We ran HSE06 ΔSCF on r2SCAN+rVV10 geometries on a surface Al atom (bonded to 5 O, and to F of the adsorbate; 1.9 Å below the adsorbate-free surface's top heavy atom) beside intact adsorbed HfF4 on a-Al₂O₃ (7.2 OH/nm²) (coverage 0.90 per nm²) (remark: its lab check passed, but had no case like this; one small patch, and a learned potential made the glass; the surface is metastable, as it has a lower form; a bond of the surface opens) and found that its ΔBE(Al 2p3/2) vs. the substrate peak is 0.68 eV.

When a surface Al atom (bonded to 6 Ru and 4 Al, and to Ru of the adsorbate; level with the adsorbate-free surface's top heavy atom; one of 2 alike) beside intact adsorbed (2,4-dimethylpentadienyl)(ethylcyclopentadienyl)ruthenium on bare RuAl(110) (coverage 1.00 per nm²) is calculated with r2SCAN ΔSCF on r2SCAN+rVV10 geometries (remark: its lab check passed, but had no case like this; partly dissociated, with a bond stretched by over 18%), the ΔBE(Al 2p3/2) vs. the substrate peak is 0.06 eV, the initial-state contribution to the substrate-referenced aluminum 2p3/2 binding-energy shift is 0.19 eV and the final-state (screening) contribution to the Al 2p3/2 binding energy shift from the substrate line is -0.13 eV.

When a surface Al atom (bonded to 6 Ni and 4 Al, and to C of the adsorbate; level with the adsorbate-free surface's top heavy atom) beside intact adsorbed CH3 on NiAl(110) (clean surface) (coverage 1.08 per nm²) is calculated with PBEsol ΔSCF on r2SCAN+rVV10 geometries (remark: its lab check passed, but had no case like this), the ΔBE(Al 2p3/2) vs. the substrate peak is 0.21 eV.